First-principles data

Compound  Symmetry  Case  Functional  Remark  Result
In4Te3 (tetraindium tritelluride)  #166  -  optB86b-vdW  -  mean density of states in a window of roughly ±0.2 eV centred on E_F 0.498 states/eV per atom
Ta2GeSi3  C2  -  DFT-HSE06  -  mean density of states in a window of roughly ±0.2 eV centred on E_F 0.199 states/eV per atom
HfIn4Ta  #123  under biaxial strain of +2% in the (001) plane, other dimensions fixed  DFT-r2SCAN  -  mean density of states in a window of roughly ±0.2 eV centred on E_F 0.493 states/eV per atom; ΔE vs. the undeformed cell 10.81 meV per atom; average in-plane stress (tensile positive) 3.696 GPa
PdZr8  #139  -  r²SCAN+SOC  -  mean density of states in a window of roughly ±0.2 eV centred on E_F 1.381 states/eV per atom
LaN6Te2Y  #38  -  DFT-PBEsol  -  mean density of states in a window of roughly ±0.2 eV centred on E_F 0.307 states/eV per atom
AgAu2Pd2Sn  #115  constrained to the Au2AgIn2Sn lattice  DFT-HSE06  -  mean density of states in a window of roughly ±0.2 eV centred on E_F 0.352 states/eV per atom
FeGa2Te4  P-42m  -1.2% uniaxial strain along [001]  DFT-PBEsol  not the ground state  mean density of states in a window of roughly ±0.2 eV centred on E_F 0.457 states/eV per atom; spin polarization near E_F -59.63 %; highest spin magnetic moment among all atomic sites 3.063 μ_B; ΔE vs. the undeformed cell 0.460 meV per atom; stress along the uniaxial loading direction (positive for tension) -0.396 GPa
Al2As3B3Sb2  #44  under 16 GPa pressure  DFT (LDA)  -  mean density of states in a window of roughly ±0.2 eV centred on E_F 0.224 states/eV per atom